Computed values

Ba2MoS4 [I4/mmm] | r2SCAN | theoretical energy band gap 0.00 eV
LaIr2SnSb [P4/nmm, No. 129] | r2SCAN | theoretical energy band gap 0.00 eV
In2SiO [Fdd2] | r2SCAN | theoretical energy band gap 0.00 eV
Ni6Ag2SnPb11 [Pm, No. 6] | PBEsol | theoretical energy band gap 0.00 eV